First-principles data

Q: What does r2SCAN+SOC give for Ga substituting for Hg (site 2 of 3) in Hg3Zn3S4Se2 (Cm) (1 in 9)?
A: The calculated widest gap near the Fermi level is 0.642 eV and the calculated gap between filled and empty levels is 0.000 eV.

Task: estimate the HSE03+SOC result for Zr3TiNb2Sn2Pb (Amm2).
Answer: calculated band gap 0.00 eV

Q: What does r2SCAN+D3(BJ)-ATM+SOC give for Si-site In in silicon ditelluride (C2/c, #15) (1/12 substitution)?
A: The substitution energy is -0.12 eV.

Q: What does r2SCAN+D3(BJ) give for a two-dimensional crystal of ordered As2S1.5Te1.5 (Cm, #8) (layer count 2) (remark: doubtful)?
A: The electron affinity is 5.86 eV.

Task: estimate the DFT (r2SCAN) result for FeIr3Ag2Rh10 (Pmm2, #25) (pair in the far arrangement) (remark: doubtful).
Answer: net spin moment of the cell 4.894 μB

Task: estimate the DFT (r2SCAN) result for Zn4SSe2Te (Cm, #8).
Answer: calculated widest gap near the Fermi level 1.565 eV and calculated gap between filled and empty levels 1.565 eV

Task: estimate the DFT (PBEsol) result for the (110) surface of Mg4ScSe5 (I4/mmm) (10.8 Å film).
Answer: calculated band gap 0.00 eV

Task: estimate the DFT (r2SCAN) result for Cs2PdH4(100) (P4_2/mnm, #136) (15.3 Å thick film).
Answer: electron affinity 1.20 eV

Q: What does DFT (PBEsol) give for HgP2 (P4_32_12, #96) (remark: without LO-TO splitting)?
A: The highest zone-center phonon is 462 cm-1.

Task: estimate the hybrid DFT (HSE06) result for the (10-10) surface of V3W3Ge2 (R32) (5.9 Å film) (remark: doubtful: it includes the strain energy of another functional's geometry).
Answer: surface energy 2.88 J/m2

Task: estimate the DFT (r2SCAN) result for Al-site Zn (site 1 of 3) in TaRh4Al5 (P4/mmm, #123) (1/20 substitution).
Answer: substitution energy 0.98 eV

Task: estimate the DFT (LDA) result for InAlBP3 (Imm2, #44).
Answer: hole mass (harmonic mean over directions) 0.230 m_e